| Formula | Symmetry | System | Functional | Result |
|---|---|---|---|---|
| rhombohedral ordered AlP0.2As0.8 | R3m, rhombohedral | +1% isotropic strain within the (0001) plane | DFT-PBEsol | min. optical phonon freq. at Γ (imag. as negative) 52.05 cm⁻¹; average high-frequency dielectric constant 9.371; isotropically averaged refractive index n(λ → ∞) 3.061 |
| monoclinic ScInAlN3 | C2/m, monoclinic | - | DFT (LDA) | me* 0.75 mₑ |